When Pt2Si [Fm-3m] is calculated with r²SCAN, the density is 15.03 g/cm³, the energy above competing phases is 14 meV/atom, the cohesive energy is 6.10 eV/atom and the states at Fermi level is 0.66 per eV per atom. In experiments on Pt2Si (α, ZrH2 type, I4/mmm), the density is 15.196 g/cm³ (at 34 at.% Si, X-ray density).
We ran r²SCAN on NbB [Fm-3m] and found that its density is 7.03 g/cm³, its energy above competing phases is 171 meV/atom, its cohesive energy is 6.97 eV/atom and its states at Fermi level is 0.19 per eV per atom. In the lab, NbB (Cmcm) shows a density of 7.5 g/cm³.
When Ba2CaF6 [P-62m] is calculated with r²SCAN, the density is 5.07 g/cm³, the energy above competing phases is 60 meV/atom and the cohesive energy is 5.41 eV/atom.
When Y2Re2I [R-3m] is calculated with r2SCAN+rVV10, the density is 8.61 g/cm³, the energy above competing phases is 43 meV/atom, the cohesive energy is 5.76 eV/atom and the states at Fermi level is 0.33 per eV per atom.
We ran r2SCAN+rVV10 on Na3ScBr6 [C2] and found that its density is 3.44 g/cm³, its energy above competing phases is 14 meV/atom and its cohesive energy is 3.50 eV/atom.
We ran r²SCAN on Cs3BiBr6 [P42/m] and found that its density is 4.47 g/cm³, its energy above competing phases is -20 meV/atom and its cohesive energy is 2.86 eV/atom.
When RbIn4 [I4/mmm] is calculated with r²SCAN, the density is 5.83 g/cm³, the energy above competing phases is -36 meV/atom, the cohesive energy is 2.31 eV/atom and the states at Fermi level is 0.33 per eV per atom.
We ran r²SCAN on chalcopyrite CuGaS2 [I-42d] and found that its density is 4.41 g/cm³, its energy above competing phases is -79 meV/atom and its cohesive energy is 3.87 eV/atom. Experimentally, CuGaS2 (I-42d) has a density of 4.35 g/cm³ (chalcopyrite).
When LaSc5Zn6 [P4/mmm] is calculated with r²SCAN, the density is 5.33 g/cm³, the energy above competing phases is 15 meV/atom, the cohesive energy is 3.12 eV/atom and the states at Fermi level is 0.84 per eV per atom.
When Cs2BiGaBr6 [Fm-3m] is calculated with r2SCAN+rVV10, the density is 4.57 g/cm³, the energy above competing phases is 82 meV/atom and the cohesive energy is 2.91 eV/atom.
We ran r2SCAN+rVV10 on BiTe [P-3m1] and found that its density is 8.00 g/cm³, its energy above competing phases is 3 meV/atom, its cohesive energy is 2.75 eV/atom and its states at Fermi level is 0.02 per eV per atom. When it is measured, the density is 8.16 g/cm³ (tsumoite, hexagonal).
We ran GGA-PBEsol on CaMg2Ag [Cmcm] and found that its density is 3.39 g/cm³ and its states at Fermi level is 0.54 per eV per atom.
When Mg9NiCu8Sn9 [P31m] is calculated with r²SCAN, the density is 5.84 g/cm³, the energy above competing phases is 1 meV/atom, the cohesive energy is 3.18 eV/atom and the states at Fermi level is 0.36 per eV per atom.
We ran r²SCAN on Li3Ce3BeB2 [P-62m] and found that its density is 5.02 g/cm³, its energy above competing phases is 344 meV/atom, its cohesive energy is 3.51 eV/atom and its states at Fermi level is 0.89 per eV per atom.
When LiPt [Pm-3m] is calculated with r²SCAN, the density is 13.43 g/cm³, the cohesive energy is 4.14 eV/atom and the states at Fermi level is 0.329 per eV per atom.
We ran r2SCAN+rVV10 on Ba2NI [P-3m1] and found that its density is 5.63 g/cm³ and its cohesive energy is 3.99 eV/atom.
We ran r²SCAN on TiRe2B [Cmcm] and found that its density is 14.11 g/cm³, its energy above competing phases is 86 meV/atom, its cohesive energy is 7.00 eV/atom and its states at Fermi level is 0.73 per eV per atom.
When Ge2OF2 [C2/m] is calculated with r2SCAN+rVV10, the density is 4.19 g/cm³, the energy above competing phases is 71 meV/atom and the cohesive energy is 4.38 eV/atom.
We ran r²SCAN on NiCr2Se2S2 [C2/m] and found that its density is 5.19 g/cm³, its energy above competing phases is -3 meV/atom and its cohesive energy is 4.02 eV/atom.
We ran r²SCAN on B2 ScCu and found that its density is 5.32 g/cm³, its energy above competing phases is -36 meV/atom, its cohesive energy is 4.23 eV/atom and its states at Fermi level is 0.62 per eV per atom.
We ran r²SCAN on Y3Sc2Ga3O12 [Ia-3d] and found that its density is 5.18 g/cm³, its energy above competing phases is -23 meV/atom and its cohesive energy is 6.41 eV/atom. In experiments on it, the density is 5.2 g/cm³ (garnet, single crystal, undoped).
We ran r²SCAN on Sr3Al4Ge4 [Immm] and found that its density is 4.24 g/cm³, its energy above competing phases is 115 meV/atom, its cohesive energy is 3.62 eV/atom and its states at Fermi level is 0.37 per eV per atom.
When Li3H2 [R-3m] is calculated with rev-vdW-DF2, the density is 0.74 g/cm³ and the states at Fermi level is 0.083 per eV per atom.
When SrSi2B2O8 [P-3] is calculated with r²SCAN, the density is 3.28 g/cm³ and the cohesive energy is 6.54 eV/atom.
We ran r2SCAN+rVV10 on B3 MgSe and found that its density is 3.30 g/cm³, its energy above competing phases is 19 meV/atom and its cohesive energy is 3.71 eV/atom. As measured, MgSe (phase not stated) has a cohesive energy of 662 kJ/mol, or 3.43 eV per atom (heats of formation). As measured, MgSe (rock salt, Fm-3m) has a density of 4.21 g/cm³.
We ran r2SCAN+rVV10 on RbTl3Br4 [Im-3m] and found that its density is 6.73 g/cm³, its energy above competing phases is 1 meV/atom and its cohesive energy is 2.94 eV/atom.
When Ag3I2Cl [Imm2] is calculated with r2SCAN+rVV10, the density is 5.43 g/cm³, the energy above competing phases is 48 meV/atom and the cohesive energy is 2.64 eV/atom.
When BaZnInPb2 [I4mm] is calculated with r²SCAN, the density is 8.07 g/cm³, the energy above competing phases is 13 meV/atom, the cohesive energy is 2.74 eV/atom and the states at Fermi level is 0.30 per eV per atom.
When BaPtN [P42/mmc] is calculated with r²SCAN, the density is 9.13 g/cm³, the energy above competing phases is -5 meV/atom, the cohesive energy is 4.94 eV/atom and the states at Fermi level is 0.28 per eV per atom.
When CsKCuI3 [Cmcm] (without spin polarization) is calculated with r2SCAN+rVV10, the density is 4.26 g/cm³ and the cohesive energy is 2.89 eV/atom.
When IrCuBe2 [P4/mmm] is calculated with r²SCAN, the density is 11.12 g/cm³, the cohesive energy is 5.11 eV/atom and the states at Fermi level is 0.236 per eV per atom.
We ran r²SCAN on Nb3TcH8 [Pm-3m] and found that its density is 7.07 g/cm³, its energy above competing phases is 20 meV/atom, its cohesive energy is 3.88 eV/atom and its states at Fermi level is 0.30 per eV per atom.